Relaxed structures from a DFT study of interstitial H near the interface of Al2O3 on Al0.25Ga0.75N(0001)

They can include metastable forms and reference structures, such as a clean host or a free molecule. Learned potentials proposed many of the starting structures, and made any amorphous part.

A periodic cell (Al71Ga56H5N75O79, charge -1), relaxed in r2SCAN:
286
Lattice="11.4785 0 0 -0.4415 11.47 0 -0.3357 -0.4538 23.5157" pbc="T T T"
N 3.473 0.885 0.016
N 5.574 3.176 0.035
N 0.809 10.072 0.029
N 8.713 2.399 0.126
N 2.523 3.994 0.132
N 10.947 4.818 0.095
N 7.84 5.492 0.07
N 0.346 1.685 0.163
N 4.71 6.287 0.211
N 6.922 8.595 0.191
N 6.502 0.155 0.275
N 1.735 7.078 0.279
N 10.033 7.857 0.33
N 3.942 9.32 0.253
N 9.107 10.93 0.307
Al 5.158 1.455 0.73
Ga 10.469 3.02 0.722
Ga 7.354 3.711 0.713
Al 8.249 0.716 0.846
Ga 2.153 2.172 0.751
Ga 4.318 4.457 0.781
Ga 1.214 5.254 0.813
Ga 9.567 6.01 0.818
Ga 6.542 6.765 0.794
Ga 2.558 10.617 0.762
Ga 10.964 11.33 0.77
Al 3.482 7.568 0.855
Ga 0.352 8.351 0.856
Ga 8.668 9.12 0.927
Al 5.659 9.835 0.862
N 10.522 3.048 2.64
N 8.132 0.667 2.685
N 5.134 1.394 2.67
N 2.106 2.154 2.716
N 7.412 3.703 2.704
N 4.309 4.48 2.736
N 6.524 6.798 2.747
N 3.395 7.55 2.74
N 5.644 9.877 2.748
N 2.564 10.655 2.721
N -0.466 11.305 2.671
N 1.246 5.306 2.762
N 9.601 6.04 2.77
N 0.395 8.285 2.795
N 8.728 9.143 2.84
Al 6.466 0.178 3.327
Al 3.409 0.932 3.338
Ga 5.648 3.183 3.322
Ga 2.529 3.95 3.345
Ga 0.238 1.658 3.379
Ga 8.8 2.389 3.379
Ga 10.944 4.766 3.366
Ga 7.831 5.483 3.361
Ga 4.752 6.275 3.355
Al 1.681 7.035 3.381
Ga 10.053 7.837 3.386
Ga 6.966 8.593 3.409
Ga 3.868 9.353 3.352
Ga 0.819 10.096 3.382
Ga 9.185 11.025 3.426
H 10.044 1.168 3.989
N 6.515 0.175 5.24
N 3.405 0.89 5.262
N 5.63 3.213 5.288
N 2.54 3.976 5.304
N 10.921 4.697 5.339
N 7.8 5.547 5.322
N 4.788 6.311 5.317
N 1.659 7.03 5.283
N 10.029 7.826 5.345
N 3.833 9.381 5.308
N 0.819 10.122 5.341
N 0.346 1.73 5.368
N 8.744 2.504 5.37
N 6.977 8.554 5.367
N 9.154 10.793 5.412
Ga 8.289 0.677 5.928
Ga 5.174 1.424 5.9
Ga 7.394 3.741 5.932
Ga 4.31 4.504 5.889
Ga 1.213 5.246 5.947
Ga 9.6 6.014 5.917
Al 6.521 6.804 5.91
Ga 3.423 7.577 5.917
Ga 0.338 8.326 5.934
Al 8.724 9.063 5.949
Ga 5.63 9.867 5.914
Al 2.542 10.629 5.924
Ga 11.374 -0.081 5.962
Ga 2.108 2.19 5.957
Al 10.495 2.946 5.953
N 4.264 4.493 7.839
N 6.526 6.803 7.805
N 2.563 10.602 7.831
N -0.059 -0.058 7.935
N 8.278 0.701 7.901
N 5.158 1.441 7.861
N 2.065 2.226 7.947
N 10.495 2.901 7.875
N 7.425 3.703 7.896
N 1.247 5.22 7.934
N 9.613 6.003 7.87
N 3.428 7.619 7.877
N 0.343 8.31 7.892
N 8.745 9.077 7.852
N 5.58 9.871 7.871
Ga 5.62 3.232 8.445
Ga 4.753 6.294 8.416
Ga 6.954 8.611 8.448
Ga 6.499 0.189 8.504
Ga 3.395 0.916 8.515
Al 0.331 1.684 8.54
Al 8.741 2.446 8.463
Al 2.57 3.967 8.485
Ga 10.902 4.713 8.507
Ga 7.834 5.522 8.473
Ga 1.674 7.048 8.505
Ga 10.055 7.782 8.511
Al 3.852 9.375 8.472
Ga 0.803 10.091 8.537
Ga 9.189 10.876 8.495
N 4.764 6.275 10.34
N 8.773 2.463 10.355
N 5.597 3.267 10.388
N 2.651 3.979 10.4
N 7.809 5.535 10.428
N 6.931 8.693 10.386
N 3.851 9.411 10.375
N 6.456 0.201 10.474
N 3.367 0.884 10.492
N 0.301 1.678 10.501
N 10.873 4.693 10.487
N 1.69 7.026 10.487
N 10.06 7.753 10.464
N 0.849 10.04 10.509
N 9.21 10.878 10.451
Ga 7.402 3.711 10.917
Ga 1.231 5.197 10.892
Ga 5.121 1.509 11.035
Al 10.455 2.925 11.045
Al 4.379 4.56 10.99
Ga 6.499 6.86 10.963
Ga 3.491 7.594 10.975
Ga 8.744 9.102 10.999
Al 5.591 9.904 10.994
Ga 8.278 0.679 11.065
Ga 2.082 2.225 11.063
Ga 0.337 8.253 11.146
Al 2.55 10.595 11.117
Ga -0.064 -0.187 11.182
Ga 9.538 6.004 11.178
H 8.307 0.688 12.6
O 1.164 4.989 12.726
O 6.595 7.331 12.734
O 5.336 9.898 12.737
O 7.336 3.366 12.757
O 4.739 4.762 12.753
O 3.869 7.474 12.783
O 9.063 8.956 12.827
O 4.735 2.022 12.86
O 10.407 2.972 12.876
O 2.59 10.78 12.917
O 1.871 2.421 12.992
O 9.002 6.102 13.015
O -0.248 10.723 12.993
O 0.232 7.874 13.054
Al 5.691 3.388 13.629
Al 8.155 7.64 13.558
Al 8.762 2.848 13.748
Al 0.516 3.558 13.668
Al 5.319 8.282 13.7
Al 3.984 6.026 13.806
Al 0.834 6.371 13.787
Al 4.169 10.726 13.837
Al 10.571 9.189 13.947
Al 3.318 2.17 13.992
Al 1.139 11.157 14.186
O 8.684 1.278 14.626
O -0.367 5.35 14.601
O 2.402 6.169 14.659
O 5.542 0.395 14.822
O 4.14 3.547 14.846
Al 9.331 5.699 14.801
O 6.963 8.555 14.758
O 5.1 6.765 14.922
O 4.242 9.297 14.873
O 3.092 0.697 15.005
O 9.599 7.598 14.99
O 0.435 0.805 15.053
O 6.679 2.91 15.093
O 9.025 3.945 15.058
O 0.751 9.654 15.124
O 9.473 10.191 15.12
Al 10.165 0.445 15.256
Al 7.041 1.085 15.441
O 0.864 3.354 15.402
O 7.521 5.845 15.526
Al 8.001 9.54 15.847
Al 6.508 7.228 16.014
Al 7.495 4.134 16.188
Al -0.116 4.741 16.332
Al 4.506 0.757 16.361
Al 2.352 6.352 16.428
O 7.263 11.007 16.413
Al 0.554 1.927 16.552
Al 4.349 3.868 16.59
Al 4.028 9.029 16.565
O 2.511 8.101 16.736
O 10.308 1.282 16.777
O 9.744 5.691 16.818
Al 0.988 9.12 16.775
O 0.734 6.146 16.879
Al 9.649 7.474 16.911
O 6.148 1.339 17.044
O 7.985 8.164 16.982
O 3.815 2.272 17.136
O 5.93 4.423 17.236
O 5.311 7.943 17.222
O 3.267 5.118 17.289
O 10.805 8.783 17.298
O 3.952 10.662 17.298
O -0.209 3.409 17.547
O 8.487 3.703 17.669
Al 7.16 0.288 17.938
O 1.505 1.314 17.981
Al 9.611 2.387 17.95
O 1.571 9.811 18.358
O 8.485 1.112 18.645
Al 9.073 5.25 18.561
Al 3.278 2.241 18.823
O 9.723 7.125 18.86
Al 5.066 7.578 18.945
Al 10.268 9.204 18.98
Al 1.518 -0.083 19.098
Al 5.887 4.548 19.065
O 5.896 10.704 19.091
O 2.1 3.591 19.196
O 3.744 8.731 19.247
O 8.669 10.021 19.184
Al 4.079 10.572 19.221
O -0.638 10.92 19.177
Al 0.276 3.368 19.335
Al 2.924 5.216 19.251
O 4.642 5.918 19.301
O 1.687 6.559 19.354
O 3.398 0.53 19.463
O 10.559 2.062 19.477
O 4.779 3.196 19.53
O 10.642 4.849 19.485
Al 1.95 8.364 19.516
Al 9.842 0.391 19.557
O 7.525 5.13 19.573
Al -0.183 6.578 19.69
Al 7.103 9.594 19.717
O 6.497 8 19.8
O 0.125 8.429 19.94
O 1.579 -0.35 21.008
O 6.703 1.999 21.192
O 0.543 3.536 21.212
O 3.039 5.032 21.178
O 3.971 10.526 21.188
O 9.276 0.523 21.272
O 2.053 8.578 21.33
O 3.391 2.202 21.423
Al 5.219 2.85 21.437
O 5.786 4.679 21.415
O 10.809 6.299 21.448
O 8.929 3.77 21.457
Al 7.584 5.045 21.527
O 7.225 9.67 21.484
Al 3.168 0.374 21.563
O 8.013 6.84 21.605
O 4.818 7.553 21.592
O 10.008 9.194 21.589
Al 0.475 9.505 21.616
Al 10.586 4.476 21.712
Al 8.319 2.039 21.758
Al 2.228 3.552 21.774
Al 6.62 7.989 21.766
Al 4.461 5.808 21.865
Al 3.665 8.916 21.911
Al 9.619 7.464 22.023
Al 8.736 10.393 22.015
H 0.024 1.218 22.658
H 6.16 -0.326 22.765
H 1.365 6.647 22.774

A periodic cell (Al71Ga56H5N75O79, charge -1), relaxed in r2SCAN:
286
Lattice="11.4785 0 0 -0.4415 11.47 0 -0.3357 -0.4538 23.5157" pbc="T T T"
N 3.497 0.887 0.025
N 5.583 3.176 0.039
N 8.731 2.424 0.122
N 2.533 3.998 0.132
N 10.956 4.798 0.118
N 7.845 5.51 0.064
N 0.79 10.097 0.064
N 0.358 1.679 0.212
N 4.715 6.293 0.212
N 6.917 8.6 0.161
N 3.925 9.323 0.229
N 6.536 0.166 0.285
N 1.735 7.079 0.277
N 10.055 7.837 0.298
N 9.108 10.926 0.31
Ga 2.184 2.174 0.742
Ga 7.355 3.733 0.695
Al 8.282 0.744 0.85
Al 5.189 1.449 0.757
Ga 10.479 3.008 0.755
Ga 4.33 4.464 0.783
Ga 1.225 5.255 0.818
Ga 9.574 6.006 0.814
Ga 6.545 6.786 0.806
Al 5.644 9.839 0.833
Ga 2.557 10.623 0.768
Ga 10.935 11.337 0.84
Al 3.483 7.574 0.851
Ga 0.355 8.354 0.855
Ga 8.674 9.086 0.878
N 8.256 0.787 2.69
N 5.2 1.367 2.695
N 2.156 2.163 2.713
N 10.53 2.981 2.706
N 7.393 3.761 2.69
N 4.324 4.49 2.738
N 3.388 7.547 2.735
N 5.565 9.871 2.68
N 2.523 10.673 2.726
N 1.244 5.302 2.767
N 9.619 6.003 2.766
N 6.53 6.847 2.755
N 0.406 8.302 2.795
N 8.78 9.036 2.761
N 10.903 11.363 2.775
Al 3.464 0.925 3.342
Ga 8.738 2.509 3.341
Ga 5.648 3.17 3.324
Ga 2.555 3.972 3.348
Ga 3.841 9.362 3.338
Al 6.614 0.082 3.395
Ga 0.353 1.681 3.358
Ga 10.955 4.745 3.385
Ga 7.821 5.537 3.361
Ga 4.77 6.297 3.354
Al 1.686 7.042 3.381
Ga 10.083 7.795 3.374
Ga 6.972 8.709 3.44
Ga 0.777 10.125 3.401
Ga 9.029 10.868 3.43
H 7.37 10.42 4.031
N 6.479 0.224 5.315
N 3.395 0.904 5.266
N 0.314 1.731 5.323
N 8.783 2.479 5.316
N 5.64 3.229 5.291
N 2.542 3.982 5.306
N 7.811 5.543 5.323
N 4.79 6.318 5.319
N 1.665 7.039 5.283
N 10.034 7.842 5.337
N 3.842 9.392 5.302
N 10.927 4.709 5.35
N 6.983 8.533 5.415
N 0.833 10.128 5.353
N 9.21 10.852 5.407
Ga 8.281 0.674 5.933
Ga 5.154 1.454 5.924
Ga 2.094 2.197 5.944
Al 10.5 2.958 5.948
Ga 7.415 3.731 5.916
Ga 4.318 4.516 5.89
Ga 9.603 6.031 5.92
Al 6.526 6.796 5.923
Ga 3.432 7.59 5.915
Ga 0.344 8.333 5.937
Al 8.731 9.094 5.941
Ga 5.643 9.878 5.923
Al 2.556 10.635 5.926
Ga -0.074 -0.074 5.974
Ga 1.222 5.259 5.952
N 4.268 4.501 7.84
N 6.531 6.799 7.818
N 8.757 9.097 7.846
N 2.571 10.612 7.835
N -0.045 -0.044 7.944
N 8.287 0.711 7.905
N 5.149 1.46 7.884
N 2.057 2.235 7.933
N 10.498 2.907 7.868
N 7.44 3.7 7.881
N 1.252 5.229 7.936
N 9.619 6.015 7.87
N 3.433 7.629 7.877
N 0.349 8.319 7.894
N 5.584 9.878 7.883
Ga 5.628 3.246 8.448
Ga 4.755 6.302 8.42
Ga 6.962 8.617 8.439
Ga 6.499 0.2 8.502
Ga 3.391 0.927 8.519
Al 0.333 1.695 8.549
Al 8.749 2.451 8.469
Al 2.574 3.973 8.481
Ga 10.908 4.722 8.505
Ga 7.842 5.522 8.472
Ga 1.681 7.058 8.506
Ga 10.06 7.795 8.51
Al 3.858 9.383 8.477
Ga 0.813 10.099 8.541
Ga 9.199 10.889 8.499
N 4.766 6.284 10.344
N 8.779 2.473 10.358
N 5.605 3.279 10.39
N 2.655 3.985 10.397
N 7.815 5.539 10.426
N 6.94 8.699 10.382
N 3.854 9.419 10.379
N 6.461 0.21 10.475
N 3.366 0.894 10.496
N 0.304 1.689 10.504
N 10.878 4.7 10.484
N 1.694 7.034 10.488
N 10.065 7.761 10.462
N 0.853 10.048 10.513
N 9.216 10.887 10.455
Ga 7.407 3.72 10.922
Ga 1.236 5.205 10.889
Ga 5.125 1.519 11.031
Al 10.46 2.935 11.049
Al 4.383 4.568 10.991
Ga 6.505 6.868 10.959
Ga 3.495 7.602 10.979
Ga 8.748 9.111 11
Al 5.598 9.911 10.991
Ga 8.281 0.688 11.066
Ga 2.085 2.235 11.069
Ga 0.341 8.261 11.146
Al 2.554 10.603 11.12
Ga -0.06 -0.179 11.185
Ga 9.543 6.012 11.176
H 8.315 0.701 12.602
O 1.169 4.996 12.723
O 6.6 7.335 12.732
O 5.344 9.901 12.735
O 7.339 3.372 12.76
O 4.74 4.769 12.754
O 3.871 7.48 12.786
O 9.067 8.962 12.827
O 4.736 2.03 12.858
O 10.411 2.98 12.878
O 2.596 10.788 12.921
O 1.874 2.43 12.993
O 9.008 6.107 13.014
O -0.244 10.73 12.994
O 0.236 7.881 13.055
Al 5.693 3.395 13.629
Al 8.159 7.644 13.558
Al 8.765 2.851 13.748
Al 0.519 3.568 13.67
Al 5.325 8.285 13.699
Al 3.986 6.032 13.808
Al 0.838 6.378 13.786
Al 4.177 10.729 13.834
Al 10.574 9.196 13.947
Al 3.32 2.177 13.993
Al 1.143 11.165 14.189
O 8.687 1.284 14.629
O -0.361 5.353 14.599
O 2.404 6.176 14.661
O 5.542 0.401 14.821
O 4.143 3.553 14.847
Al 9.336 5.703 14.802
O 6.966 8.56 14.757
O 5.103 6.77 14.923
O 4.247 9.302 14.871
O 3.091 0.707 15.009
O 9.602 7.603 14.99
O 0.435 0.812 15.053
O 6.681 2.914 15.093
O 9.027 3.95 15.056
O 0.754 9.662 15.126
O 9.475 10.196 15.12
Al 10.166 0.449 15.258
Al 7.041 1.09 15.441
O 0.87 3.359 15.402
O 7.522 5.85 15.525
Al 8.003 9.545 15.847
Al 6.51 7.234 16.015
Al 7.497 4.139 16.186
Al -0.112 4.743 16.332
Al 4.506 0.761 16.361
Al 2.352 6.358 16.431
O 7.265 11.012 16.412
Al 0.558 1.93 16.552
Al 4.351 3.873 16.59
Al 4.029 9.033 16.563
O 2.511 8.108 16.736
O 10.311 1.279 16.783
O 9.747 5.694 16.81
Al 0.99 9.128 16.777
O 0.736 6.148 16.885
Al 9.649 7.477 16.911
O 6.148 1.343 17.043
O 7.985 8.169 16.981
O 3.817 2.278 17.137
O 5.932 4.426 17.234
O 5.309 7.949 17.223
O 3.268 5.123 17.289
O 10.805 8.788 17.296
O 3.951 10.666 17.297
O -0.205 3.407 17.543
O 8.49 3.706 17.665
Al 7.162 0.295 17.938
Al 9.614 2.39 17.949
O 1.507 1.319 17.984
O 1.569 9.818 18.362
O 8.486 1.118 18.649
Al 9.077 5.252 18.557
Al 3.283 2.246 18.825
O 9.72 7.12 18.854
Al 5.062 7.582 18.948
Al 10.274 9.214 18.976
Al 1.523 -0.074 19.105
Al 5.891 4.549 19.062
O 5.898 10.709 19.088
O 2.105 3.595 19.199
O 8.675 10.028 19.177
Al 4.08 10.576 19.221
O -0.632 10.926 19.188
Al 0.279 3.371 19.333
Al 2.928 5.221 19.252
O 4.647 5.918 19.297
O 3.738 8.735 19.255
O 1.694 6.563 19.355
O 3.399 0.534 19.464
O 10.559 2.067 19.479
O 4.786 3.196 19.532
O 10.651 4.85 19.466
Al 1.94 8.37 19.52
Al 9.846 0.397 19.558
O 7.528 5.129 19.569
Al -0.178 6.573 19.677
Al 7.109 9.601 19.71
O 6.497 8.009 19.793
O 0.118 8.422 19.931
O 1.582 -0.335 21.022
O 6.717 2.007 21.198
O 0.548 3.536 21.214
O 3.045 5.036 21.178
O 3.974 10.53 21.184
O 9.287 0.529 21.277
O 2.034 8.594 21.333
O 3.399 2.205 21.427
Al 5.228 2.853 21.439
O 5.791 4.682 21.416
O 10.822 6.284 21.439
O 8.94 3.782 21.456
Al 7.59 5.055 21.521
O 7.238 9.676 21.475
Al 3.18 0.379 21.571
O 8.021 6.848 21.586
O 4.813 7.555 21.577
O 10.019 9.2 21.592
Al 0.468 9.528 21.637
Al 10.596 4.469 21.731
Al 6.622 7.993 21.749
Al 8.335 2.052 21.755
Al 2.236 3.556 21.771
Al 4.466 5.812 21.868
Al 3.657 8.917 21.895
Al 9.634 7.457 21.997
Al 8.745 10.398 22.018
H 0.018 1.19 22.706
H 6.218 -0.297 22.775
H 1.361 6.643 22.772

A periodic cell (Al71Ga56H5N75O79, charge -1), relaxed in r2SCAN:
286
Lattice="11.4785 0 0 -0.4415 11.47 0 -0.3357 -0.4538 23.5157" pbc="T T T"
N 0.777 10.091 0.037
N 2.528 3.997 0.133
N 10.951 4.795 0.129
N 7.846 5.502 0.059
N 0.36 1.685 0.214
N 8.717 2.397 0.157
N 4.707 6.307 0.205
N 6.927 8.587 0.157
N 3.944 9.336 0.235
N 6.527 0.17 0.277
N 1.737 7.085 0.289
N 10.038 7.845 0.324
N 9.098 10.927 0.335
Al 5.178 1.488 0.683
Ga 7.348 3.728 0.687
Ga 2.547 10.628 0.734
Ga 2.194 2.168 0.762
Ga 10.472 3 0.768
Ga 4.32 4.479 0.772
Ga 1.225 5.256 0.825
Ga 9.57 6.004 0.818
Ga 6.54 6.769 0.782
Al 5.672 9.836 0.833
Ga 10.944 11.341 0.816
Al 8.252 0.717 0.904
Al 3.487 7.596 0.869
Ga 0.352 8.357 0.854
Ga 8.661 9.093 0.904
N 5.189 1.506 2.568
N 2.187 2.136 2.731
N 10.513 2.961 2.718
N 7.409 3.742 2.682
N 4.31 4.521 2.727
N 6.527 6.791 2.736
N 5.709 9.843 2.687
N 2.469 10.652 2.655
N 8.177 0.674 2.78
N 1.243 5.301 2.772
N 9.614 6.013 2.769
N 3.398 7.594 2.75
N 0.383 8.297 2.795
N 8.732 9.087 2.819
N 10.914 11.375 2.756
Ga 5.639 3.222 3.299
Ga 2.556 3.954 3.349
Al 6.345 0.162 3.379
Al 3.556 0.842 3.373
Ga 0.386 1.691 3.359
Ga 8.715 2.455 3.355
Ga 10.95 4.741 3.384
Ga 7.834 5.504 3.361
Ga 4.74 6.314 3.354
Al 1.693 7.056 3.379
Ga 10.069 7.807 3.386
Ga 6.956 8.575 3.396
Ga 3.887 9.476 3.371
Ga 0.782 10.116 3.384
Ga 9.121 10.905 3.395
H 4.32 11.212 3.984
N 6.563 0.197 5.303
N 3.365 0.933 5.321
N 0.301 1.73 5.323
N 8.783 2.487 5.321
N 5.64 3.213 5.274
N 2.537 3.989 5.308
N 10.924 4.711 5.348
N 7.808 5.548 5.319
N 4.794 6.313 5.318
N 1.658 7.039 5.282
N 10.032 7.842 5.341
N 3.827 9.362 5.345
N 0.826 10.131 5.342
N 6.986 8.566 5.359
N 9.176 10.841 5.355
Ga 8.301 0.69 5.942
Ga 5.169 1.422 5.91
Al 10.498 2.964 5.947
Ga 7.407 3.732 5.913
Ga 4.319 4.505 5.886
Ga 1.219 5.263 5.948
Ga 9.603 6.03 5.92
Al 6.526 6.812 5.908
Ga 3.425 7.575 5.924
Ga 0.347 8.335 5.935
Al 8.729 9.092 5.929
Ga 5.626 9.881 5.918
Al 2.552 10.641 5.935
Ga -0.087 -0.078 5.956
Ga 2.081 2.209 5.961
N 4.269 4.498 7.837
N 6.533 6.812 7.802
N 8.753 9.103 7.832
N 2.564 10.61 7.843
N -0.056 -0.045 7.926
N 8.297 0.714 7.91
N 5.16 1.452 7.872
N 10.496 2.912 7.867
N 7.437 3.704 7.877
N 1.249 5.233 7.935
N 9.617 6.017 7.869
N 3.43 7.62 7.887
N 0.347 8.322 7.892
N 5.586 9.878 7.879
N 2.048 2.242 7.951
Ga 5.627 3.241 8.442
Ga 4.758 6.3 8.415
Ga 6.962 8.623 8.441
Ga 6.506 0.198 8.501
Ga 3.391 0.93 8.509
Al 0.327 1.695 8.547
Al 8.749 2.457 8.47
Al 2.571 3.978 8.484
Ga 10.907 4.725 8.505
Ga 7.839 5.527 8.465
Ga 1.677 7.058 8.509
Ga 10.057 7.799 8.505
Al 3.855 9.38 8.473
Ga 0.807 10.101 8.539
Ga 9.198 10.889 8.504
N 4.769 6.284 10.34
N 8.777 2.476 10.358
N 5.604 3.278 10.385
N 2.655 3.989 10.399
N 7.813 5.542 10.42
N 6.94 8.701 10.381
N 3.855 9.42 10.377
N 6.462 0.211 10.473
N 3.367 0.896 10.49
N 0.3 1.687 10.503
N 10.876 4.702 10.483
N 1.692 7.035 10.491
N 10.062 7.764 10.458
N 0.85 10.051 10.511
N 9.216 10.887 10.455
Ga 7.405 3.722 10.921
Ga 1.235 5.207 10.891
Ga 5.124 1.519 11.029
Al 10.458 2.937 11.05
Al 4.384 4.569 10.989
Ga 6.505 6.869 10.959
Ga 3.495 7.603 10.974
Ga 8.748 9.111 11.002
Al 5.597 9.912 10.989
Ga 8.281 0.69 11.065
Ga 2.084 2.236 11.063
Ga 0.339 8.263 11.146
Al 2.553 10.606 11.115
Ga -0.061 -0.178 11.188
Ga 9.541 6.014 11.172
H 8.319 0.703 12.6
O 1.164 4.995 12.724
O 6.6 7.338 12.73
O 5.344 9.904 12.734
O 7.337 3.374 12.758
O 4.74 4.769 12.753
O 3.873 7.482 12.781
O 9.067 8.963 12.827
O 4.735 2.031 12.856
O 10.408 2.98 12.877
O 2.594 10.791 12.917
O 1.871 2.43 12.991
O 9.006 6.109 13.01
O -0.245 10.73 12.994
O 0.233 7.882 13.054
Al 5.691 3.395 13.629
Al 8.159 7.646 13.557
Al 8.762 2.852 13.748
Al 0.517 3.567 13.67
Al 5.324 8.288 13.697
Al 3.986 6.035 13.804
Al 0.834 6.378 13.785
Al 4.175 10.731 13.832
Al 10.574 9.197 13.948
Al 3.318 2.177 13.99
Al 1.14 11.167 14.189
O 8.683 1.284 14.626
O -0.365 5.354 14.599
O 2.403 6.177 14.655
O 5.539 0.403 14.821
O 4.141 3.551 14.847
Al 9.333 5.704 14.798
O 6.965 8.562 14.756
O 5.102 6.772 14.92
O 4.245 9.304 14.868
O 3.087 0.709 15.008
O 9.601 7.603 14.988
O 0.431 0.813 15.051
O 6.679 2.916 15.092
O 9.025 3.952 15.055
O 0.751 9.662 15.125
O 9.473 10.197 15.12
Al 10.162 0.451 15.257
Al 7.038 1.091 15.44
O 0.865 3.361 15.402
O 7.522 5.851 15.523
Al 8.001 9.546 15.847
Al 6.509 7.235 16.013
Al 7.496 4.14 16.185
Al -0.114 4.745 16.332
Al 4.501 0.765 16.361
Al 2.352 6.36 16.424
O 7.262 11.014 16.411
Al 0.552 1.932 16.552
Al 4.349 3.874 16.591
Al 4.027 9.036 16.56
O 2.51 8.109 16.731
O 10.305 1.284 16.779
O 9.745 5.695 16.814
Al 0.987 9.125 16.776
O 0.735 6.152 16.877
Al 9.649 7.478 16.909
O 6.146 1.345 17.042
O 7.985 8.169 16.98
O 3.814 2.28 17.142
O 5.93 4.432 17.234
O 5.309 7.952 17.22
O 3.265 5.125 17.287
O 10.803 8.788 17.297
O 3.946 10.668 17.294
O -0.21 3.411 17.546
O 8.489 3.705 17.664
Al 7.159 0.296 17.937
O 1.498 1.318 17.979
Al 9.61 2.389 17.952
O 1.564 9.814 18.361
Al 9.078 5.252 18.555
O 8.483 1.117 18.652
Al 3.284 2.252 18.833
O 9.722 7.128 18.858
Al 5.061 7.587 18.943
Al 10.263 9.209 18.977
Al 1.512 -0.076 19.096
Al 5.89 4.559 19.064
O 5.893 10.711 19.086
O 2.099 3.6 19.195
Al 2.92 5.226 19.248
O 3.735 8.736 19.247
O 8.666 10.028 19.181
Al 4.075 10.577 19.216
O -0.643 10.923 19.181
Al 0.274 3.374 19.336
O 4.64 5.925 19.293
O 1.683 6.568 19.356
O 3.393 0.535 19.459
O 10.557 2.066 19.481
O 4.79 3.202 19.529
O 10.646 4.854 19.475
Al 1.939 8.373 19.522
Al 9.839 0.395 19.566
O 7.534 5.129 19.568
Al -0.186 6.577 19.693
Al 7.101 9.606 19.714
O 6.498 8.009 19.79
O 0.113 8.431 19.948
O 1.572 -0.339 21.006
O 6.716 2.014 21.201
O 0.543 3.539 21.216
O 3.039 5.039 21.175
O 3.971 10.533 21.173
O 9.281 0.526 21.289
O 2.04 8.595 21.335
O 3.388 2.212 21.403
Al 5.226 2.869 21.43
O 5.791 4.702 21.399
Al 3.168 0.384 21.546
O 8.937 3.769 21.472
Al 7.591 5.051 21.516
O 10.811 6.286 21.456
O 7.222 9.678 21.482
O 8.02 6.843 21.586
O 4.814 7.563 21.573
O 9.994 9.198 21.598
Al 0.458 9.523 21.619
Al 10.591 4.465 21.74
Al 6.622 7.988 21.743
Al 8.327 2.039 21.779
Al 2.232 3.557 21.773
Al 4.459 5.822 21.86
Al 3.662 8.926 21.899
Al 9.622 7.461 22.016
Al 8.727 10.398 22.036
H 0.032 1.211 22.708
H 6.237 -0.308 22.768
H 1.374 6.65 22.783
N 3.151 0.439 23.504
N 5.24 2.76 23.502
